DFT results

According to r2SCAN meta-GGA, the (001) surface of TaVSi (space group I4/mmm) has a work function Φ of 3.84 eV.
At the r2SCAN meta-GGA level, the (100) surface of MgOsSi (space group Pnma) shows a work function Φ of 3.44 eV.
At the r2SCAN meta-GGA level, a (131)-oriented surface of ScMgTl (space group Cmmm) shows a work function Φ of 3.91 eV.
According to r2SCAN meta-GGA, a (111)-oriented surface of L12 Mg3In (space group Pm-3m) has a work function Φ of 3.79 eV.
According to r2SCAN meta-GGA, a (112)-oriented surface of Cu3Al (space group I4/mmm) has a work function Φ of 4.88 eV.
At the GGA-PBE level, a (010)-oriented surface of CrB-type SrSi (space group Cmcm) shows a work function Φ of 1.80 eV.
According to r2SCAN meta-GGA, a (001)-oriented surface of CrB-type ZrPd has a work function Φ of 3.93 eV.
At the r2SCAN meta-GGA level, a (001)-oriented surface of LuNbOs2 (space group P4/mmm) shows a work function Φ of 2.41 eV.